Calculated properties

Formula & Space group & Case & Theory & Remark & Result \\
\hline
alpha-quartz SiO2 & - & Si-site P adjacent to the Si vacancy (P_Si–V_Si), net spin 2 μB at charge +1 and 1 μB at charge 0 & DD-r2SCAN & one vibration describes it poorly; such values missed their lab check & Huang Rhys factor (charge +1, from the geometry of charge 0) 44; effective phonon energy (charge +1, along the +1/0 configuration coordinate) 55 meV; Huang Rhys factor (charge 0, from the geometry of charge +1) 70; effective phonon energy (charge 0, along the +1/0 configuration coordinate) 66 meV; emission width at 0 K (electron capture at charge +1) 0.52 eV; emission width at 0 K (hole capture at charge 0) 0.62 eV \\
HfZrO4 & Pc & Rh on Hf's site, net spin 1 μB at charge -2 and 0 μB at charge -3, in a metastable form at charge -3 & HSE & a lower electronic state was found; one vibration describes it poorly; such values missed their lab check & Huang Rhys factor (charge -2, from the geometry of charge -3) 46; effective phonon energy (charge -2, along the -2/-3 configuration coordinate) 24 meV; Huang Rhys factor (charge -3, from the geometry of charge -2) 37; effective phonon energy (charge -3, along the -2/-3 configuration coordinate) 32 meV \\
bixbyite In2O3 & - & H in an interstitial position adjacent to an O interstitial (H_i–O_i), net spin 0 μB at charge +1 and 1 μB at charge 0, in a metastable form at charge +1 & HISS & a lower electronic state was found; one charge is never the lowest (negative U); one vibration describes it poorly; from an extrapolated curve; such values missed their lab check & Huang Rhys factor (charge 0, from the geometry of charge +1) 130 \\
beta-Si3N4 & P63/m, #176 & N-site C adjacent to the N vacancy (C_N–V_N), on the N site with 3 Si neighbours at a mean 1.73 Å and the N site with 3 Si neighbours at a mean 1.74 Å, net spin 0 μB at charge 0 and 1 μB at charge -1 & DD-r2SCAN & one vibration describes it poorly; such values missed their lab check & Huang Rhys factor (charge 0, from the geometry of charge -1) 43; effective phonon energy (charge 0, along the 0/-1 configuration coordinate) 25 meV; Huang Rhys factor (charge -1, from the geometry of charge 0) 45; effective phonon energy (charge -1, along the 0/-1 configuration coordinate) 34 meV; emission width at 0 K (electron capture at charge 0) 0.56 eV; emission width at 0 K (hole capture at charge -1) 0.47 eV \\